Relaxed structures from a DFT study of an ordered monolayer of the carboxylic acid C12H25NO2 (R-COOH → RCOO* + H*, R = 11-aminoundecyl, H* on a surface anion) on bare anatase TiO2(101)

They can include metastable forms, forms that only their symmetry keeps from distorting, and reference structures, such as a clean host or a free molecule. Many lattices were held, and may come from another functional. Learned potentials proposed many of the starting structures, and made any amorphous part.

A slab (24 C, 50 H, 2 N, 36 O and 16 Ti atoms), relaxed in rev-vdW-DF2 with the first 12 atoms held:
128
Lattice="1.8875 5.1237 0 -7.5501 0 0 0 0 48" pbc="T T F"
O -3.777 1.525 1
O -0.002 1.525 1
O -5.664 3.627 1.66
O -1.889 3.627 1.66
Ti -3.776 3.12 1.879
Ti -0.001 3.12 1.879
Ti -3.777 0.345 2.408
Ti -0.002 0.345 2.408
O -3.777 5.083 2.402
O -0.002 5.083 2.402
O -3.776 2.171 3.378
O -0.001 2.171 3.378
O -5.666 5.035 4.485
O -1.891 5.035 4.484
Ti -3.781 1.652 5.317
Ti -0.006 1.652 5.317
O -5.668 2.073 5.396
O -1.893 2.073 5.396
O -3.78 3.567 5.99
O -0.005 3.567 5.989
Ti -5.667 3.929 6.088
Ti -1.892 3.93 6.087
O -3.786 0.64 6.889
O -0.012 0.641 6.889
O -5.666 3.565 8.055
O -1.891 3.565 8.055
Ti -3.787 0.255 8.807
Ti -0.012 0.256 8.808
O -5.675 0.658 8.934
O -1.901 0.658 8.935
O -3.785 2.123 9.571
O -0.01 2.122 9.571
Ti -5.672 2.498 9.698
Ti -1.898 2.498 9.698
O -5.694 4.349 10.412
O -1.92 4.349 10.412
O -5.658 2.192 11.651
O -1.882 2.193 11.651
Ti -5.694 4.048 12.318
Ti -1.919 4.048 12.317
O -3.809 4.447 12.405
O -0.034 4.448 12.404
O -3.803 0.742 13.174
O -0.029 0.74 13.175
Ti -5.715 1.131 13.31
Ti -1.941 1.132 13.31
O -5.751 2.976 13.985
O -1.974 2.977 13.987
H -5.991 3.372 14.9
H -2.208 3.376 14.901
O -5.648 0.446 15.103
O -1.878 0.443 15.1
C -4.879 0.165 16.13
C -1.113 0.152 16.126
O 1.283 4.146 16.272
O -2.477 4.162 16.279
H -3.919 1.971 16.562
H -0.146 1.952 16.57
C -4.644 1.309 17.08
C -0.872 1.288 17.084
H -5.56 1.915 17.138
H -1.786 1.897 17.149
H -7.004 0.282 18.379
H -3.229 0.317 18.391
C -4.132 0.947 18.471
C -0.358 0.91 18.469
H -3.071 2.81 18.757
H 0.704 2.768 18.775
H -4.884 0.328 18.995
H -1.108 0.284 18.987
C -3.84 2.212 19.281
C -0.066 2.166 19.292
H -0.969 2.805 19.307
H -4.743 2.851 19.29
H -6.282 1.238 20.727
H -2.506 1.299 20.726
C 0.375 1.891 20.728
C -3.398 1.954 20.721
H -2.29 3.797 20.948
H -6.07 3.732 20.976
H -0.412 1.32 21.258
H -4.186 1.39 21.257
H -3.978 3.909 21.44
C -3.091 3.247 21.478
C 0.679 3.175 21.5
H -0.208 3.837 21.47
C -2.686 3.039 22.937
H -5.585 2.273 22.988
H -1.811 2.361 22.983
C -6.462 2.947 22.954
H -1.533 4.859 23.128
H -5.312 4.766 23.173
H 0.279 2.411 23.487
H -3.498 2.515 23.474
H 0.546 4.928 23.638
H -3.226 5.031 23.585
C 1.414 4.243 23.695
C -2.358 4.347 23.658
C -1.984 4.169 25.13
H -4.902 3.33 25.218
H -1.131 3.468 25.209
C -5.757 4.03 25.16
H -2.673 0.836 25.279
H -6.43 0.681 25.389
H -4.364 1.067 25.719
H 0.961 3.526 25.688
H -2.822 3.686 25.667
C -3.515 0.363 25.819
H -0.577 0.916 25.799
C -7.289 0.199 25.893
C -3.148 0.221 27.297
H -1.874 1.958 27.355
H -0.435 4.62 27.417
C -5.081 5.108 27.372
H -4.264 4.367 27.466
H -5.641 1.676 27.659
H -3.563 2.282 27.779
C -2.735 1.554 27.916
H 1.599 4.667 27.891
H -2.119 4.927 27.857
H 0.214 2.036 27.973
C -6.56 1.261 28.111
N -2.324 1.404 29.319
N -6.348 1.107 29.554
H -5.72 0.315 29.73
H -1.949 2.289 29.673
H -3.14 1.191 29.901
H 0.308 0.856 29.989

A slab (24 C, 50 H, 2 N, 36 O and 16 Ti atoms), relaxed in rev-vdW-DF2 with the first 12 atoms held:
128
Lattice="1.8875 5.1237 0 -7.5501 0 0 0 0 48" pbc="T T F"
O -3.777 1.525 1
O -0.002 1.525 1
O -5.664 3.627 1.66
O -1.889 3.627 1.66
Ti -3.776 3.12 1.879
Ti -0.001 3.12 1.879
Ti -3.777 0.345 2.408
Ti -0.002 0.345 2.408
O -3.777 5.083 2.402
O -0.002 5.083 2.402
O -3.776 2.171 3.378
O -0.001 2.171 3.378
O -5.665 5.036 4.477
O -1.892 5.033 4.485
Ti -3.775 1.647 5.333
Ti -0.007 1.659 5.318
O -5.665 2.073 5.389
O -1.89 2.068 5.4
O -3.776 3.565 5.994
O -0.005 3.568 5.975
Ti -5.664 3.93 6.061
Ti -1.892 3.941 6.081
O -3.782 0.63 6.894
O 0.005 0.635 6.885
O -5.689 3.548 8.029
O -1.873 3.555 8.058
Ti -0.013 0.246 8.8
Ti -3.768 0.217 8.853
O -5.666 0.616 8.936
O -1.888 0.634 8.934
O -3.777 2.119 9.503
O -0.005 2.095 9.578
Ti -5.658 2.475 9.627
Ti -1.892 2.501 9.684
O -5.665 4.302 10.389
O -1.868 4.321 10.452
O -1.991 2.122 11.61
O -5.592 2.151 11.594
Ti -5.655 4.034 12.285
Ti -1.873 3.958 12.451
O 0.009 4.308 12.538
O -3.762 4.408 12.484
O -0.008 0.804 12.733
Ti -5.711 1.116 13.17
Ti -1.89 1.14 13.231
O -3.769 0.651 13.333
O -5.524 2.925 13.947
O -1.95 2.865 13.966
H -5.01 3.024 14.806
O -1.13 0.607 15.082
O -6.403 0.679 15.057
H -2.132 3.257 15.418
C 0.012 0.656 15.654
O -4.364 2.894 16.35
O -2.138 3.368 16.448
C -3.317 3.094 16.981
C 0.032 0.74 17.161
H -0.12 1.816 17.384
H -2.041 0.226 17.548
H -6.503 0.488 17.502
H 0.954 3.976 17.558
C 0.852 5.03 17.874
C -3.272 3.063 18.492
H -4.184 1.125 18.747
H -5.325 2.47 18.836
H -2.253 2.781 18.803
H -3.415 4.106 18.84
C -4.312 2.153 19.137
C -0.903 0.005 19.397
H -1.012 1.061 19.713
H -5.54 4.835 19.695
H 0.066 3.217 19.813
H -1.048 4.586 19.906
C -0.02 4.266 20.161
C -4.177 2.158 20.657
H -3.149 1.854 20.935
H -5.064 0.217 21.012
H -4.292 3.196 21.029
H -6.208 1.562 21.119
C -5.176 1.257 21.378
C 0.163 4.307 21.68
H 1.198 4.005 21.932
H -1.828 0.228 22.035
H -0.722 2.373 22.076
H -1.858 3.722 22.196
C -0.822 3.416 22.439
C -4.996 1.282 22.895
H -3.959 0.986 23.144
H -5.106 2.324 23.257
H -3.976 4.464 23.284
H -7.012 0.679 23.408
C -5.972 0.382 23.647
C -0.63 3.439 23.957
H 0.409 3.142 24.199
H -1.503 1.495 24.331
H -0.74 4.478 24.324
H -2.644 2.836 24.478
C -1.605 2.531 24.709
C -5.767 0.411 25.16
H -4.723 0.124 25.394
H -5.881 1.45 25.526
H -4.728 3.585 25.535
H 1.669 4.913 25.705
C -4.836 4.619 25.921
C -1.4 2.532 26.226
H -0.36 2.231 26.455
H -2.279 0.584 26.582
H -1.506 3.568 26.607
H -3.413 1.929 26.775
C -2.371 1.616 26.975
C -4.603 4.615 27.431
H -3.543 4.367 27.632
H -5.332 2.604 27.742
H -6.637 0.508 27.842
H 0.989 3.854 27.972
C -5.495 3.614 28.162
C -2.129 1.587 28.491
H -1.083 1.274 28.673
H -2.213 2.614 28.894
H -1.142 4.902 28.902
N -3.007 0.727 29.284
H -3.974 1.071 29.317
C -5.243 3.549 29.665
H -4.156 3.488 29.852
H -5.591 4.488 30.143
N -5.855 2.332 30.227
H 0.674 2.384 30.155
H -5.641 2.25 31.224

A slab (24 C, 50 H, 2 N, 36 O and 16 Ti atoms), relaxed in rev-vdW-DF2 with the first 12 atoms held:
128
Lattice="1.8875 5.1237 0 -7.5501 0 0 0 0 48" pbc="T T F"
O -3.777 1.525 1
O -0.002 1.525 1
O -5.664 3.627 1.66
O -1.889 3.627 1.66
Ti -3.776 3.12 1.879
Ti -0.001 3.12 1.879
Ti -3.777 0.345 2.408
Ti -0.002 0.345 2.408
O -3.777 5.083 2.402
O -0.002 5.083 2.402
O -3.776 2.171 3.378
O -0.001 2.171 3.378
O -5.665 5.035 4.484
O -1.89 5.035 4.481
Ti -3.779 1.653 5.318
Ti -0.002 1.651 5.321
O -5.665 2.073 5.395
O -1.89 2.072 5.394
O -3.778 3.567 5.988
O -0.002 3.568 5.987
Ti -5.665 3.933 6.085
Ti -1.89 3.93 6.079
O -3.779 0.638 6.886
O 0.001 0.639 6.891
O -1.89 3.561 8.044
O -5.671 3.563 8.055
Ti -3.779 0.246 8.805
Ti -0.002 0.248 8.817
O -5.665 0.646 8.937
O -1.89 0.647 8.928
O -3.781 2.121 9.541
O -0.002 2.116 9.57
Ti -5.663 2.496 9.685
Ti -1.893 2.489 9.678
O -5.661 4.342 10.42
O -1.881 4.335 10.408
O -5.645 2.177 11.637
O -1.929 2.157 11.618
Ti -5.672 4.028 12.337
Ti -1.883 4.022 12.317
O -3.77 4.411 12.431
O 0.003 4.411 12.42
O -0.002 0.738 13.108
O -3.765 0.709 13.176
Ti -5.65 1.104 13.261
Ti -1.874 1.138 13.279
O -1.84 2.944 13.949
O -5.66 2.95 13.977
H -1.517 3.384 14.877
H -5.677 2.984 14.996
O -1.829 0.483 15.134
O -5.721 0.574 15.129
O -1.148 3.964 16.089
C -0.461 5.016 16.158
C -5.78 1.112 16.323
O -5.742 2.35 16.51
H -4.905 4.621 17.233
H -3.169 4.499 17.256
C -5.881 0.092 17.429
C -2.113 0.519 17.518
H -1.194 1.127 17.479
H -2.943 1.24 17.674
H 0.657 3.916 18.455
H -1.096 3.952 18.516
C -0.203 4.59 18.626
C -5.861 0.601 18.868
H -4.967 1.23 19.039
H -6.733 1.253 19.058
H -4.858 3.902 19.62
H -3.097 3.896 19.61
C -3.975 4.534 19.834
C -2.044 0.008 20.054
H -1.152 0.645 20.204
H -2.923 0.656 20.242
H -1.012 3.312 20.829
H 0.749 3.343 20.848
C -0.144 3.967 21.045
C -3.962 4.883 21.323
H -6.741 0.366 21.574
H -4.971 0.394 21.554
H -4.793 2.981 21.923
H -3.03 3.032 21.941
C -3.932 3.623 22.194
C -0.171 4.339 22.526
H -1.074 4.939 22.748
H 0.695 4.984 22.772
H -1.007 2.441 23.122
H 0.755 2.495 23.163
C -0.151 3.086 23.403
C -3.957 3.876 23.702
H -4.861 4.459 23.965
H -3.094 4.508 23.988
H -4.798 1.951 24.212
H -3.033 1.994 24.239
C -3.935 2.578 24.512
C -0.195 3.337 24.909
H -1.097 3.926 25.164
H 0.672 3.958 25.211
H -6.857 1.433 25.407
H -1.072 1.425 25.396
C -0.194 2.029 25.699
C -3.966 2.778 26.028
H -4.853 3.38 26.302
H -3.086 3.374 26.341
H -3.127 0.84 26.498
H -4.892 0.885 26.499
C -3.994 1.459 26.802
C -0.201 2.197 27.218
H -1.071 2.813 27.517
H 0.699 2.761 27.532
H -6.967 0.211 27.583
H -1.178 0.32 27.671
C -0.244 0.851 27.941
C -3.994 1.628 28.322
H -3.056 2.126 28.639
H -4.81 2.301 28.641
H -1.417 4.744 28.718
H -3.183 4.923 28.761
C -4.127 0.293 29.052
C -0.146 0.951 29.459
H -6.739 1.419 29.745
H -0.955 1.623 29.832
H 0.795 4.298 29.948
N 1.717 4.731 30.052
N -4.172 0.485 30.509
H -3.275 0.839 30.855
H -2.462 4.721 30.983
H -5.619 4.76 31.05

A slab (24 C, 50 H, 2 N, 52 O and 24 Ti atoms), relaxed in rev-vdW-DF2 with the first 18 atoms held:
152
Lattice="-5.6626 -5.1237 0 5.6626 -5.1237 0 0 0 48" pbc="T T F"
O -0.002 -8.722 1
O -1.889 -3.598 1
O 1.886 -3.598 1
O -1.889 -6.62 1.66
O 1.886 -6.62 1.66
O -0.002 -1.496 1.66
Ti -0.001 -7.128 1.878
Ti -1.889 -2.004 1.878
Ti 1.886 -2.004 1.878
Ti -0.002 -9.903 2.408
O -3.777 -5.164 2.402
O -0.002 -5.164 2.402
O 3.773 -5.164 2.402
Ti -1.89 -4.779 2.408
Ti 1.885 -4.779 2.408
O -0.001 -8.077 3.378
O -1.889 -2.953 3.378
O 1.886 -2.953 3.378
O -1.886 -5.212 4.483
O 1.883 -5.212 4.48
O -0.002 -0.085 4.483
Ti -0.002 -8.599 5.324
Ti -1.892 -3.467 5.323
Ti 1.888 -3.462 5.32
O -1.888 -8.17 5.391
O 1.883 -8.17 5.39
O -0.003 -3.053 5.4
O -3.775 -6.68 5.984
O -0.002 -6.675 5.992
O 3.77 -6.68 5.984
Ti -1.887 -6.308 6.076
Ti 1.883 -6.308 6.067
Ti -0.004 -1.193 6.084
O -0.002 -9.605 6.895
O -1.906 -4.487 6.888
O 1.9 -4.487 6.884
O -0.003 -1.565 8.025
O -1.89 -6.686 8.058
O 1.883 -6.683 8.055
Ti -0.005 -10.02 8.824
Ti -1.891 -4.878 8.821
Ti 1.885 -4.867 8.81
O -0.004 -4.495 8.902
O 3.778 -4.477 8.948
O -3.785 -4.478 8.951
O -1.89 -3.003 9.513
O 1.883 -3 9.513
O -0.004 -8.138 9.605
Ti -1.889 -7.745 9.677
Ti 1.882 -7.744 9.66
Ti -0.005 -2.648 9.664
O -1.868 -5.895 10.437
O 1.863 -5.884 10.432
O -0.009 -0.846 10.387
O -2.009 -8.064 11.62
O 1.997 -8.047 11.608
O -0.003 -3.042 11.601
Ti 1.861 -6.18 12.338
Ti -0.016 -1.198 12.336
Ti -1.87 -6.201 12.363
O -3.779 -5.886 12.491
O -0.001 -5.872 12.512
O 3.765 -5.881 12.502
O -0.012 -9.454 12.676
Ti -3.835 -4.024 13.135
O -1.917 -4.417 13.238
Ti 3.832 -4.009 13.181
O 1.913 -4.413 13.254
Ti -0.006 -3.9 13.373
O -0.013 -2.182 13.934
O -1.836 -7.34 13.985
O 1.864 -7.344 13.978
H 1.218 -7.223 14.719
H -1.208 -7.052 14.754
O 4.535 -4.603 15.046
O -4.524 -4.518 14.969
O 0.041 -4.559 15.289
C 0.034 -9.994 15.512
O -0.143 -6.744 15.797
C 0.304 -5.577 16.023
H -3.713 -6.72 16.321
H -0.523 -1.401 16.706
H 2.59 -6.996 16.824
C 0.144 -0.525 16.801
H 1.928 -4.571 16.979
C -4.083 -6.059 17.126
H -3.437 -5.162 17.104
C 1.215 -5.378 17.219
C 1.927 -6.664 17.645
H 5.376 -5.013 17.6
H 1.177 -7.463 17.777
H -2.1 -7.787 17.956
H 0.576 -5 18.043
H -1.513 -2.967 18.472
H 1.099 -2.534 18.515
C 1.733 -1.627 18.478
H -1.85 -6.215 18.72
C -2.475 -7.129 18.765
H 3.467 -5.686 18.825
C 2.739 -6.514 18.929
H -4.3 -6.085 19.283
C -2.184 -2.675 19.305
H -2.916 -3.5 19.41
H -0.428 -8.815 19.609
H 2.063 -6.225 19.759
C -2.275 -7.809 20.119
H 0.063 -4.103 20.136
H 2.772 -3.606 20.164
C -0.818 -8.162 20.417
H -0.203 -7.24 20.382
H -0.654 -1.711 20.495
C -1.372 -2.549 20.594
H -2.659 -7.148 20.921
C -0.614 -3.822 20.967
H -1.329 -4.661 21.077
H -4.469 -4.768 21.207
H -2.051 -2.274 21.424
C -0.622 -8.855 21.766
H 1.644 -5.224 21.782
H 4.406 -4.64 21.801
C 0.83 -9.248 22.033
H 1.466 -8.341 22.014
H 0.919 -2.841 22.137
C 0.207 -3.682 22.249
H -0.98 -8.194 22.581
C 0.975 -4.95 22.621
H -2.871 -5.967 22.748
H 0.264 -5.792 22.737
H -0.469 -3.403 23.082
H 3.251 -6.335 23.378
C -4.63 -4.856 23.361
H 0.367 -0.617 23.388
H -2.516 -4.425 23.543
C -3.186 -5.308 23.578
H 2.517 -3.959 23.773
C 1.814 -4.806 23.892
H 0.71 -9.325 24.193
C 2.603 -6.069 24.237
H 1.909 -6.921 24.379
H 1.157 -4.536 24.745
H -3.651 -6.919 24.94
C -2.968 -6.052 24.891
N -1.591 -6.566 24.972
H -0.922 -5.79 24.98
H -0.73 -2.187 25.047
H 4.152 -5.046 25.343
C 3.482 -5.914 25.482
H -3.248 -5.389 25.739
H -1.448 -7.08 25.845
N -1.346 -1.946 25.829
H -1.929 -2.769 26.009
H 2.848 -5.681 26.356

A slab (24 C, 50 H, 2 N, 52 O and 24 Ti atoms), relaxed in rev-vdW-DF2 with the first 18 atoms held:
152
Lattice="-9.4376 5.1237 0 -1.8875 -5.1237 0 0 0 48" pbc="T T F"
O -1.889 -3.598 1
O -7.552 1.525 1
O -3.777 1.525 1
O -7.552 -1.496 1.66
O -3.777 -1.496 1.66
O -9.44 3.627 1.66
Ti -5.664 -2.004 1.878
Ti -1.889 -2.004 1.878
Ti -7.551 3.12 1.878
Ti -1.89 -4.779 2.408
O -9.439 -0.04 2.402
O -5.664 -0.04 2.402
O -1.889 -0.04 2.402
Ti -7.552 0.345 2.408
Ti -3.777 0.345 2.408
O -5.664 -2.953 3.378
O -1.889 -2.953 3.378
O -7.552 2.171 3.378
O -7.549 -0.092 4.485
O -3.778 -0.091 4.485
O -9.439 5.035 4.471
Ti -1.895 -3.46 5.314
Ti -3.774 1.644 5.334
Ti -7.546 1.65 5.324
O -3.777 -3.055 5.4
O -9.437 2.068 5.39
O -5.663 2.072 5.394
O -5.663 -1.56 5.994
O -1.891 -1.559 5.977
O -7.549 3.565 5.986
Ti -7.548 -1.191 6.076
Ti -3.782 -1.182 6.085
Ti -9.437 3.93 6.05
O -1.89 -4.492 6.875
O -7.538 0.631 6.893
O -3.784 0.629 6.896
O -9.446 3.549 8.019
O -7.548 -1.576 8.056
O -3.772 -1.572 8.053
Ti -1.904 -4.867 8.787
Ti -7.544 0.224 8.822
Ti -3.766 0.209 8.862
O -9.438 0.633 8.9
O -1.886 0.629 8.931
O -5.662 0.61 8.97
O -5.665 -3.009 9.518
O -7.542 2.1 9.548
O -1.893 -3.024 9.554
Ti -9.432 2.476 9.603
Ti -3.783 -2.62 9.687
Ti -5.654 2.476 9.674
O -7.592 -0.807 10.433
O -3.744 -0.816 10.445
O -9.422 4.309 10.373
O -3.879 -3.019 11.61
O -5.589 2.137 11.637
O -9.418 2.152 11.565
Ti -9.476 4.023 12.256
Ti -7.552 -1.1 12.355
Ti -3.766 -1.228 12.475
O -9.442 -0.772 12.495
O -1.887 -0.85 12.519
O -5.656 -0.728 12.456
O -1.906 -4.335 12.715
O -7.58 0.715 13.139
Ti -9.489 1.088 13.12
Ti -5.604 1.081 13.231
Ti -3.755 -3.983 13.264
O -3.743 0.651 13.317
O -9.352 2.897 13.947
O -3.797 -2.291 13.973
O -5.692 2.943 13.972
H -8.728 2.999 14.7
H -6.306 2.905 14.792
O -10.122 0.592 15.029
O -1.067 0.543 15.087
O -5.862 0.601 15.148
C -1.816 -4.35 15.618
O -7.198 2.242 15.924
C -6.735 1.063 15.988
H -6.389 -1.748 16.307
H -8.244 -0.147 16.796
H -2.372 -2.833 16.936
C -1.802 -3.78 17.016
C -7.2 0.115 17.062
C -6.366 -1.153 17.236
H -10.2 1.589 17.285
H -5.306 -0.882 17.39
H -8.989 3.704 17.559
H -1.553 0.116 17.726
H -4.279 1.207 17.731
H -7.264 0.686 18.005
C -2.445 -4.682 18.078
H -6.054 2.91 18.266
C -6.869 -1.982 18.416
C -9.132 4.357 18.443
C -4.204 1.844 18.634
H -5.015 -3.046 18.748
H -10.007 -0.419 18.725
H -2.616 -4.074 18.985
H -8.737 1.683 19.123
H -1.298 -1.925 19.33
H -6.814 -1.373 19.34
H -3.992 -0.891 19.272
C -9.718 3.545 19.599
H -5.767 0.844 19.752
C -4.689 1.075 19.864
C -8.859 2.346 20
C -3.923 -0.216 20.147
H -2.847 0.014 20.267
H -7.84 2.694 20.26
H -0.411 -0.915 20.477
H -8.452 -0.322 20.652
H -3.765 -2.921 20.821
H -4.617 1.736 20.751
H -10.452 1.191 20.904
C -9.432 1.536 21.162
H -5.507 -1.159 21.285
C -4.427 -0.944 21.395
C -8.571 0.33 21.541
C -3.68 -2.243 21.693
H -2.598 -2.028 21.798
H -7.551 0.675 21.801
H -9.549 2.195 22.046
H -6.244 2.791 22.159
H -4.341 -0.266 22.266
H -1.628 0.19 22.321
H -8.271 4.286 22.432
C -9.139 -0.494 22.696
H -5.263 -3.175 22.833
C -4.181 -2.969 22.943
C -6.386 3.423 23.058
C -3.438 -4.279 23.212
H -2.359 -4.077 23.352
H -7.269 -1.347 23.357
H -9.245 0.147 23.592
H -5.907 0.78 23.645
H -4.083 -2.306 23.824
H -1.493 -1.815 23.871
H -7.977 2.199 23.891
C -6.979 2.574 24.183
H -3.161 -0.091 24.314
C -2.075 0.081 24.432
C -6.098 1.385 24.551
N -1.441 -1.216 24.7
H -0.446 -1.092 24.906
H -5.11 1.765 24.891
H -7.123 3.213 25.076
H -1.958 0.707 25.335
N -6.765 0.516 25.531
H -6.149 -0.251 25.81
H -6.976 1.044 26.383

A slab (24 C, 50 H, 2 N, 52 O and 24 Ti atoms), relaxed in rev-vdW-DF2 with the first 18 atoms held:
152
Lattice="-9.4376 5.1237 0 -1.8875 -5.1237 0 0 0 48" pbc="T T F"
O -1.889 -3.598 1
O -7.552 1.525 1
O -3.777 1.525 1
O -7.552 -1.496 1.66
O -3.777 -1.496 1.66
O -9.44 3.627 1.66
Ti -5.664 -2.004 1.879
Ti -1.889 -2.004 1.879
Ti -7.551 3.12 1.879
Ti -1.89 -4.779 2.408
O -9.439 -0.04 2.402
O -5.664 -0.04 2.402
O -1.889 -0.04 2.402
Ti -7.552 0.345 2.408
Ti -3.777 0.345 2.408
O -5.664 -2.953 3.378
O -1.889 -2.953 3.378
O -7.552 2.171 3.378
O -7.551 -0.093 4.486
O -3.775 -0.089 4.469
O -9.438 5.03 4.482
Ti -1.888 -3.48 5.32
Ti -7.551 1.646 5.325
Ti -3.775 1.665 5.335
O -3.773 -3.054 5.39
O -9.438 2.064 5.396
O -5.666 2.069 5.397
O -5.665 -1.561 5.984
O -1.886 -1.56 5.983
Ti -3.771 -1.175 6.034
O -7.551 3.562 5.986
Ti -7.557 -1.193 6.081
Ti -9.439 3.924 6.08
O -1.881 -4.501 6.889
O -7.553 0.628 6.897
O -3.782 0.627 6.881
O -3.776 -1.574 8.008
O -9.428 3.534 8.049
O -7.561 -1.583 8.053
Ti -1.891 -4.914 8.811
Ti -7.552 0.217 8.828
Ti -3.774 0.231 8.851
O -9.439 0.615 8.948
O -5.669 0.618 8.94
O -1.885 0.613 8.908
O -5.663 -3.024 9.514
O -1.89 -3.023 9.517
Ti -3.769 -2.611 9.561
O -7.553 2.089 9.59
Ti -9.446 2.459 9.689
Ti -5.666 2.47 9.677
O -7.554 -0.824 10.427
O -3.775 -0.839 10.407
O -9.444 4.301 10.422
O -3.788 -3.051 11.52
O -9.503 2.108 11.64
O -5.598 2.118 11.628
Ti -9.459 3.961 12.331
Ti -7.576 -1.14 12.357
O -5.658 -0.767 12.45
O -1.899 -0.821 12.43
O -9.451 -0.745 12.414
Ti -3.774 -1.212 12.454
Ti -3.774 -3.976 13.047
O -7.561 0.689 13.133
O -1.929 -4.493 13.242
Ti -5.628 1.059 13.238
O -3.742 0.625 13.265
Ti -9.432 1.068 13.306
O -3.777 -2.358 13.912
O -9.392 2.889 13.978
O -5.724 2.898 13.959
H -9.287 3.424 14.879
H -6.054 2.877 14.962
O -9.467 0.387 15.134
O -5.748 0.529 15.131
O -9.259 4.326 16.043
C -10.338 0.158 16.081
C -6.222 1.09 16.204
O -6.446 2.33 16.282
H -5.748 -1.681 16.555
H -1.53 -3.148 16.938
H -7.576 -0.138 17.225
C -10.339 1.118 17.251
C -6.523 0.175 17.361
H -9.322 1.529 17.37
C -5.654 -1.081 17.476
H -4.588 -0.797 17.556
H -3.506 1.282 17.998
H -7.868 3.781 18.216
H -6.49 0.776 18.284
H -0.56 0.098 18.355
C -10.869 0.487 18.539
H -7.151 -2.144 18.602
C -6.076 -1.904 18.694
C -5.288 -3.198 18.895
H -4.207 -2.97 18.979
C -9.973 -0.646 19.047
H -1.524 -3.852 19.313
H -8.997 -0.231 19.366
H -5.978 -1.281 19.606
H -3.18 -0.808 19.552
H -7.692 1.836 19.735
H -9.703 3.325 19.896
H -4.944 0.938 20.048
C -3.864 1.165 20.141
C -8.7 3.683 20.199
C -3.101 -0.13 20.425
H -2.023 0.096 20.537
C -7.842 2.489 20.617
H -6.833 2.841 20.907
H -3.776 1.833 21.02
H -2.935 -2.83 21.117
H -8.862 4.348 21.071
H -7.433 -0.185 21.245
H -9.447 1.31 21.465
H -4.682 -1.068 21.572
C -3.602 -0.85 21.679
C -8.437 1.66 21.754
C -2.852 -2.147 21.986
H -1.771 -1.93 22.091
C -7.571 0.46 22.136
H -6.559 0.812 22.413
H -3.518 -0.166 22.546
H -0.804 0.286 22.629
H -8.581 2.307 22.643
H -7.123 -2.206 22.733
H -9.161 -0.726 23.001
H -4.436 -3.076 23.129
C -3.354 -2.869 23.239
C -8.146 -0.378 23.278
C -2.611 -4.178 23.516
C -7.274 -1.58 23.636
H -1.532 -3.976 23.654
H -6.274 -1.219 23.94
H -3.259 -2.2 24.117
H -0.66 -1.709 24.197
H -8.266 0.255 24.178
H -4.903 0.894 24.198
H -6.972 2.308 24.463
H -2.332 0.013 24.622
C -1.247 0.19 24.742
C -5.974 2.684 24.754
N -0.611 -1.103 25.021
C -5.087 1.495 25.109
H -9.053 4.149 25.228
H -4.096 1.875 25.441
H -3.022 -4.3 25.639
H -6.117 3.313 25.654
N -5.742 0.62 26.092
H -5.12 -0.147 26.361
H -5.946 1.143 26.947
